DFT results

[r2SCAN+D3(BJ)] Ge4Ga4Bi4Se3S (P3m1): mixing enthalpy with respect to P3m1 GeGaBiSe and P3m1 GeGaBiS = -0.684 meV per atom
[r2SCAN+D3(BJ)] Ga2AlN3 (Pm), neutral Ga vacancy (site 1 of 4), 48-atom cell, from the pure elements (remark: doubtful: it includes the strain energy of another functional's geometry): E_form = 7.6 eV
[WC] Fe4 Mn3 (Fmm2, #42), point defect Co(Mn) (next to 2 Fe and 6 Mn), 16.7% Co doping (remark: doubtful): near-Fermi-level density of states (DOS, window half-width ≈ 0.4 eV) = 1.109 states/eV per atom, spin polarization P close to the Fermi level = 40.16 %, net μ_spin per cell = 24.19 μB, largest single-site spin moment (m_max) = 2.373 μB
[HSE06 hybrid DFT] breyite (CaSiO3): calculated largest energy gap near the Fermi level = 6.595 eV, calculated E_LUMO − E_HOMO = 6.595 eV
[AM05] CaTaGe (P4/nmm), (101) surface, 10.8 Å film: near-Fermi-level density of states (DOS, window half-width ≈ 0.2 eV) = 0.615 states/eV per atom
[HSE12s] Ta2NbMo8 (C2/m), (001) surface, 13.7 Å film (remark: doubtful: it includes the strain energy of another functional's geometry): E_surf = 3.6 J/m2
[DFT (PBEsol)] P1 Pd1 Sr1 (P-6m2, #187): enthalpy of formation = -1.0 eV atom⁻¹
[rev-vdW-DF2] Ge1 Pd2 (P31m, #157), point defect In(Pd) (11-fold site), 1/18 substitution: near-Fermi-level density of states (DOS, window half-width ≈ 0.4 eV) = 0.221 states/eV per atom
[r2SCAN meta-GGA] Ga1 In3 P2 Sb2 (R3m, #160): near-Fermi-level density of states (DOS, window half-width ≈ 0.4 eV) = 0.033 states/eV per atom
[EAM (force field)] TaPtAl (F-43m) (remark: without LO-TO splitting): top zone-centre optical mode = 197 1/cm
[PBEsol+D3(BJ)] Sr2SnO2S2 (C2/m), (010) surface, 9.5 Å film (remark: doubtful: it includes the strain energy of another functional's geometry): E_surf = 1.1 J/m2
[DFT (PBEsol)] Al3 N8 Sc5 (P2/m, #10), point defect V(Sc) (q = 0) (site 2 of 4), 32 atoms/cell (remark: doubtful): net μ_spin per cell = 0.136 μB, largest single-site spin moment (m_max) = 0.025 μB